Simulation summary

trigonal AlSbSi (#156) / DFT-HSE06 / theoretical VBM–CBM gap 0.60 eV
Y2ScNi9 (R-3m), at 6 GPa / BEEF-vdW / net spin moment 0.02 Bohr magnetons per atom
Ti4Rh4Bi3As (P-43m) / DFT-HSE06 (remark: doubtful: two programs disagree under PBEsol) / n(193 nm) 1.780
monoclinic Hf2O7Ti2 (#12) / MACE-MPA-0 (machine-learned potential) / formation enthalpy -3.19 eV per atom